Simulation summary

Be2GeSiAs4 [I-4]
functional: hybrid DFT (HSE06)
theoretical band-gap energy: 1.25 eV

corundum-type Mg4Ta2O9 [P-3c1, no. 165]
functional: DD-r²SCANH with spin-orbit coupling
excess of the smallest direct bandgap over the fundamental bandgap at the DD-r2SCANH level: 0.00 eV

KW2O4F5(001) [I-42m, no. 121]
functional: HSE06, as a correction to r²SCAN+rVV10
IP (HSE06): 10.14 eV
EA (HSE06, most stable surface): 4.97 eV

LaY5W4Sb2O24 [P2, no. 3]
functional: DFT (PBEsol)
volumetric mass density: 7.09 g/cm³
E_hull (compound itself excluded from the hull): 28 meV atom⁻¹

Na5Li(C2O4)3 [P1, no. 1]
functional: r²SCAN+rVV10
shear modulus of elasticity: 20 GPa
modulus of elasticity in tension: 52 GPa

Ir4GeSb3 [P21/m, no. 11]
functional: DFT (r2SCAN)
formation energy: -0.24 eV/atom

titanium gold nitride (Ti2AuN) [P63/mmc, no. 194], NM calculation
functional: DFT (r2SCAN)
volume: 13.3 Å3/atom

cubic zirconia [Fm-3m, no. 225]
functional: DFT (r2SCAN)
formation energy: -3.69 eV/atom
measured: ZrO2 (phase not stated): formation enthalpy = -1080 kJ/mol (298 K)

iron fluorosulfate [P4/n, no. 85]
functional: DFT (r2SCAN)
shear modulus of elasticity: 56 GPa
modulus of elasticity in tension: 136 GPa

lead cadmium telluride (PbCd2Te4) [I-42m, no. 121]
functional: r²SCAN+rVV10
formation energy: -0.28 eV/atom

diselenium pentoxide [P21/c, no. 14]
functional: G0W0@r²SCAN (with r²SCAN's spin-orbit coupling added)
smallest direct bandgap in single-shot GW (G₀W₀) with spin–orbit effects: 5.74 eV
smallest vertical gap minus band gap by single-shot GW including spin-orbit effects: 0.00 eV

silver titanium telluride (AgTiTe2) [P3m1, no. 156]
functional: DFT (r2SCAN)
remark: the magnetic order is undecided
magnetic moment per atom: 0.25 μB/atom